First-principles data

r2SCAN+rVV10 run on bare m-WO3(001), reaction HfCl4 → HfCl3* + Cl* (dissociative adsorption), cell cross-section 1.08 nm² parallel to the surface finished: length of the new Hf-O bond in the product = 2.04 Å, length of the new Cl-W bond in the product = 2.39 Å